First-principles data

According to PBEsol, triclinic Fe2Si8As3P5 (No. 1) (P1 site ordering, fraction of unlike pairs = 53%) has a volume of 16 Å³/atom.